First-principles data

A Ga atom (with a share of the trapped electrons; neighbours O at 1.83 and 1.95 Å; H at 2.14 Å; nearest metal In at 2.68 Å; 2.06 Å from the defect) at an O vacancy holding one H (charge -1; as H on metal; the missing O was bonded to 3 Ga; nearest metals Ga at 1.5 Å, Ga at 2.1 Å, Ga at 2.4 Å, Ga at 3.7 Å and Ga at 3.8 Å) in amorphous In-Ga-Zn-O (In:Ga:Zn = 1:4:1) was studied in LAK ΔSCF on r2SCAN geometries (remark: not checked against measurements; a learned potential made the glass; metals trap two of the electrons, and in HSE06 such forms are almost never as stable as charge +1; without the cell's charged background, about 0.2 eV higher per unit of positive charge), where its Ga 2p core-level shift (CLS) from the mean Ga binding energy in the pristine film equals -0.38 eV. Within HSE06 ΔSCF on r2SCAN geometries, a chlorine-for-oxygen substitution paired with a sulfur-for-oxygen substitution (ClO–SO) in monoclinic gallium sesquioxide (charge +1, on the O site with 3 Ga at 1.84 to 1.94 Å, atom: Ga with 4 O at 1.90 to 2.07 Å, 1 S at 2.29 Å and 1 Cl at 2.47 Å, 2.3 Å from the defect) (remark: such values missed their lab check, which had only other elements) is found to have a Ga 2p BE shift referenced to the same crystallographic site in the pristine host of 0.71 eV and a Ga 2p core-level binding energy shift relative to the average over Ga sites in the perfect crystal of 0.66 eV. A metal with a share of the trapped electrons at an O vacancy (charge 0) in amorphous oxide of Ga and Zn in the atomic ratio 1:5 was studied in LAK ΔSCF on r2SCAN geometries (remark: not checked against measurements; a learned potential made the glass), where its mean shift in Ga 2p core-electron binding energy (ΔCEBE) across 17 sites where the atom is gallium, measured from that element's average in the defect-free film equals -0.33 eV, its Ga 2p binding energy minus its mean value in the defect-free film (minimum over 17 Ga sites) equals -0.85 eV, its Ga 2p BE shift vs. the defect-free film's Ga mean (highest of 17 sites occupied by Ga) equals 0.07 eV and its 1σ width of the Ga 2p core-level shift (CLS) distribution for the 17 sites where that species is Ga equals 0.28 eV. A Ga atom (neighbours O at 1.82, 1.90 and 1.93 Å; H at 1.54 Å; nearest metal Zn at 3.05 Å; 1.54 Å from the defect) at an O vacancy with one H 2.8 Å away (charge -1; as H on metal; the missing O was bonded to 3 Ga; the metals nearest to the vacant site are Ga at 1.5 Å, Ga at 1.6 Å, Ga at 2.3 Å, Ga at 2.9 Å and Ga at 3.1 Å) in amorphous oxide of Ga and Zn in the atomic ratio 5:1 was studied in r2SCAN ΔSCF (remark: not checked against measurements; a learned potential made the glass; metals trap two of the electrons; without the cell's charged background, about 0.2 eV higher per unit of positive charge), where its Ga 2p core-level shift (CLS) from the mean Ga binding energy in the pristine film equals -0.69 eV. Within r2SCAN ΔSCF, a Ga atom (with a share of the trapped electrons; neighbours O at 1.88, 1.91 and 1.95 Å; nearest metal In at 2.65 Å; 1.81 Å from the defect) at an O vacancy (charge 0; the missing O was bonded to 1 In and 2 Ga; nearest metals In at 1.3 Å, Ga at 1.8 Å, Ga at 2.4 Å, In at 3.3 Å and Zn at 3.5 Å) in amorphous In-Ga-Zn oxide (In:Ga:Zn = 2:3:1) (remark: not checked against measurements; a learned potential made the glass) is found to have a Ga 2p core-level shift (CLS) from the mean Ga binding energy in the pristine film of -0.42 eV. Within r2SCAN ΔSCF, the metal atom (of those within 4 Å) whose 1s level changes most at interstitial H (charge +1) in low-density amorphous structure of InGaZnO4 at 5.53 grams per cubic centimetre (remark: not checked against measurements; a learned potential made the glass; without the cell's charged background, about 0.2 eV higher per unit of positive charge; some sites include a lasting rearrangement of the glass) is found to have a mean shift in Ga 2p core-electron binding energy (ΔCEBE) across 12 sites where the atom is gallium, measured from that element's average in the defect-free film of 0.24 eV, a Ga 2p binding energy minus its mean value in the defect-free film (minimum over 12 Ga sites) of -0.13 eV, a Ga 2p BE shift vs. the defect-free film's Ga mean (highest of 12 sites occupied by Ga) of 0.72 eV, an average Ga 2p chemical shift for gallium bonded to 4 O (9 sites, relative to the mean gallium binding energy in the defect-free film) of 0.29 eV, an average Ga 2p chemical shift for gallium bonded to 5 O (3 sites, relative to the mean gallium binding energy in the defect-free film) of 0.09 eV and a mean shift in In 3d core-electron binding energy (ΔCEBE) across 12 sites where the atom is indium, measured from that element's average in the defect-free film of 0.25 eV. Within r2SCAN ΔSCF, a Ga atom (neighbours O at 1.85, 1.89, 2.00 and 2.04 Å; H at 1.60 Å; nearest metal Ga at 2.92 Å; 1.6 Å from the defect) at an O vacancy with one H 4.1 Å away (charge +1; as H on metal; the missing O was bonded to 3 Ga; the metals nearest to the vacant site are Ga at 2.2 Å, Ga at 2.6 Å, Ga at 2.9 Å, Ga at 3.1 Å and Ga at 3.1 Å) in amorphous oxide of In and Ga in the atomic ratio 1:5 (remark: not checked against measurements; a learned potential made the glass; without the cell's charged background, about 0.2 eV higher per unit of positive charge) is found to have a Ga 2p core-level shift (CLS) from the mean Ga binding energy in the pristine film of -0.25 eV. A Ga atom (with a share of the trapped electrons; neighbours O at 1.89, 1.90 and 1.94 Å; nearest metal In at 2.66 Å; 1.97 Å from the defect) at an O vacancy holding one H (charge -1; as H on metal; the missing O was bonded to 1 In and 2 Ga; nearest metals Ga at 2.0 Å, Ga at 2.2 Å, In at 2.3 Å, In at 2.8 Å and In at 3.5 Å) in amorphous oxide of In and Ga in the atomic ratio 1:1 was studied in LAK ΔSCF on r2SCAN geometries (remark: not checked against measurements; a learned potential made the glass; metals trap two of the electrons, and in HSE06 such forms are almost never as stable as charge +1; includes a lasting rearrangement of the glass; without the cell's charged background, about 0.2 eV higher per unit of positive charge), where its Ga 2p core-level shift (CLS) from the mean Ga binding energy in the pristine film equals -0.63 eV. Within HSE06 ΔSCF on r2SCAN geometries, a Ga atom (with a share of the trapped electrons; neighbours O at 1.88, 1.89 and 1.95 Å; nearest metal Ga at 2.62 Å; 1.5 Å from the defect) at an O vacancy (charge 0; the missing O was bonded to 2 Ga and 1 Zn; nearest metals Ga at 1.5 Å, Ga at 1.5 Å, Zn at 2.3 Å, Ga at 2.9 Å and Ga at 3.3 Å) in amorphous oxide of Ga and Zn in the atomic ratio 2:1 (remark: not checked against measurements; a learned potential made the glass) is found to have a Ga 2p core-level shift (CLS) from the mean Ga binding energy in the pristine film of -0.33 eV. Within LAK ΔSCF on r2SCAN geometries, a metal with a share of the trapped electrons at an O vacancy holding one H (charge -1; with two electrons trapped on metals) in amorphous Ga-Zn oxide (Ga:Zn = 1:1) (remark: not checked against measurements; a learned potential made the glass; without the cell's charged background, about 0.2 eV higher per unit of positive charge; some sites include a lasting rearrangement of the glass) is found to have a mean shift in Ga 2p core-electron binding energy (ΔCEBE) across 29 sites where the atom is gallium, measured from that element's average in the defect-free film of -0.54 eV, a Ga 2p binding energy minus its mean value in the defect-free film (minimum over 29 Ga sites) of -1.18 eV, a Ga 2p BE shift vs. the defect-free film's Ga mean (highest of 29 sites occupied by Ga) of 0.06 eV, a Ga 2p core-level shift (CLS) from the mean Ga 2p binding energy of the defect-free film, averaged over the 6 sites with 2 O and 1 H nearest neighbours of -0.36 eV and an average Ga 2p chemical shift for gallium bonded to 3 O (21 sites, relative to the mean gallium binding energy in the defect-free film) of -0.60 eV. N on P's site next to a vacancy of P in zinc-blende GaP in F-43m (charge +3, atom: Ga with 1 N at 1.95 Å and 2 P at 2.34 Å, 2.0 Å from the defect) was studied in PBEsol ΔSCF on r2SCAN geometries (remark: such values missed their lab check, which had only other elements; one k-point can split like atoms by about 0.3 eV; less sure, as charge may have moved towards the hole), where its Ga 2p core-level shift relative to the perfect crystal equals 1.56 eV. Within HSE06 ΔSCF on r2SCAN geometries, a Ga atom (neighbours O at 1.86, 1.87, 1.97 and 2.01 Å; H at 1.69 Å; nearest metal In at 3.19 Å; 1.69 Å from the defect) at an O vacancy holding one H (charge +1; as H on metal; the missing O was bonded to 3 In and 1 Ga; nearest metals Ga at 1.8 Å, In at 2.2 Å, In at 2.3 Å, In at 2.8 Å and Ga at 3.4 Å) in amorphous oxide of In and Ga in the atomic ratio 3:1 (remark: not checked against measurements; a learned potential made the glass; without the cell's charged background, about 0.2 eV higher per unit of positive charge) is found to have a Ga 2p core-level shift (CLS) from the mean Ga binding energy in the pristine film of -0.06 eV. Within PBEsol ΔSCF on HSE06 geometries, a Ga atom (bonded to 3 N at 1.95 to 2.00 Å; 1.9 Å from the defect's centre; 6.3 Å into the GaN from the interface at the Ga face (0001) of GaN) at an N vacancy (charge 0; spin moment 1 μB; 6.2 Å into the GaN from the interface at the N face (000-1) of GaN) in a stack of Al0.25Ga0.75N coherently grown on (0001)-oriented GaN (remark: atoms' shifts narrowly missed their lab check; one small model of the interface; the alloy is an ordered stand-in; the mean of any spin-split line) is found to have a ΔEB(Ga 2p) relative to the same atom in the defect-free system of -0.22 eV. Within PBEsol ΔSCF on HSE06 geometries, a Ga atom (bonded to 4 O at 1.75 to 1.94 Å; 3.3 Å from the defect's centre; 4.8 Å into the amorphous InGaZnO4 from the interface) at an O vacancy with added H (charge +3; 2.4 Å into the amorphous InGaZnO4 from the interface) in a stack of amorphous InGaZnO4 with an amorphous SiO2 overlayer (model #2) (remark: atoms' shifts narrowly missed their lab check; one small model of the interface; includes a wider rearrangement of the stack; an unsure alignment; atoms move off their sites; the passivant doesn't stay bonded at the defect) is found to have a ΔEB(Ga 2p) relative to the same atom in the defect-free system of 0.65 eV, a contribution of initial-state effects to the gallium 2p XPS shift compared with the same atom without the defect of 0.69 eV and a Ga 2p chemical shift due to final-state effects, relative to the same atom in the defect-free system of -0.04 eV. A Ga atom (with a share of the trapped electrons; neighbours O at 1.89, 1.91 and 1.92 Å; nearest metal Zn at 2.45 Å; 3.36 Å from the defect) at interstitial H (charge -1; as a hydroxyl; nearest metals Zn at 2.5 Å, Zn at 2.6 Å, Ga at 2.7 Å, In at 2.9 Å and Zn at 3.0 Å) in amorphous In-Ga-Zn-O (In:Ga:Zn = 1:1:2) was studied in r2SCAN ΔSCF (remark: not checked against measurements; a learned potential made the glass; metals trap two of the electrons, and in HSE06 such forms are almost never as stable as charge +1; includes a lasting rearrangement of the glass; without the cell's charged background, about 0.2 eV higher per unit of positive charge), where its Ga 2p core-level shift (CLS) from the mean Ga binding energy in the pristine film equals -0.64 eV. A Ga atom (bonded to 3 N at 1.97 to 2.02 Å; 1.9 Å from the defect's centre; 3.4 Å into the Al0.25Ga0.75N from the interface at the Ga face (0001) of Al0.25Ga0.75N) at an N vacancy (charge 0; spin moment 1 μB; 4.0 Å into the Al0.25Ga0.75N from the interface at the Ga face (0001) of Al0.25Ga0.75N) in a stack of Al2O3 layer on the (0001) surface of Al0.25Ga0.75N was studied in PBEsol ΔSCF on HSE06 geometries (remark: atoms' shifts narrowly missed their lab check; one small model of the interface; the glass has partly ordered; the mean of any spin-split line), where its ΔEB(Ga 2p) relative to the same atom in the defect-free system equals -0.38 eV. Within r2SCAN ΔSCF, the metal atom (of those within 4 Å) whose 1s level changes most at an O vacancy (charge +2) in amorphous oxide of In and Ga in the atomic ratio 1:2 (remark: not checked against measurements; a learned potential made the glass; without the cell's charged background, about 0.2 eV higher per unit of positive charge; some sites include a lasting rearrangement of the glass) is found to have a mean shift in Ga 2p core-electron binding energy (ΔCEBE) across 21 sites where the atom is gallium, measured from that element's average in the defect-free film of 0.43 eV, a Ga 2p binding energy minus its mean value in the defect-free film (minimum over 21 Ga sites) of -0.40 eV, a Ga 2p BE shift vs. the defect-free film's Ga mean (highest of 21 sites occupied by Ga) of 1.08 eV, an average Ga 2p chemical shift for gallium bonded to 3 O (3 sites, relative to the mean gallium binding energy in the defect-free film) of 1.04 eV, an average Ga 2p chemical shift for gallium bonded to 4 O (16 sites, relative to the mean gallium binding energy in the defect-free film) of 0.33 eV and a mean shift in In 3d core-electron binding energy (ΔCEBE) across 16 sites where the atom is indium, measured from that element's average in the defect-free film of 0.24 eV. A Ga atom (bonded to 1 O at 1.87 Å and 3 N at 1.92 to 2.07 Å; 2.8 Å from the defect's centre; 1.6 Å into the GaN from the interface) at an N vacancy with added 2 H (charge 0; spin moment 1 μB; 0.3 Å into the amorphous SiO2 from the interface) in a stack of SiO2 layer on the (1-100) surface of GaN was studied in r2SCAN ΔSCF on HSE06 geometries (remark: atoms' shifts narrowly missed their lab check; one small model of the interface; the mean of any spin-split line; atoms move off their sites; a lower structure may be missing), where its ΔEB(Ga 2p) relative to the same atom in the defect-free system equals -0.18 eV. A Ga atom (neighbours O at 1.85, 1.86 and 1.93 Å; H at 1.54 Å; nearest metal Ga at 3.03 Å; 1.54 Å from the defect) at an O vacancy holding one H (charge -1; as H on metal; the missing O was bonded to 1 Ga and 3 Zn; nearest metals Zn at 1.8 Å, Zn at 1.9 Å, Zn at 1.9 Å, Ga at 2.3 Å and Zn at 3.2 Å) in amorphous oxide of Ga and Zn in the atomic ratio 1:2 was studied in r2SCAN ΔSCF (remark: not checked against measurements; a learned potential made the glass; metals trap two of the electrons, and in HSE06 such forms are almost never as stable as charge +1; without the cell's charged background, about 0.2 eV higher per unit of positive charge), where its Ga 2p core-level shift (CLS) from the mean Ga binding energy in the pristine film equals -0.33 eV.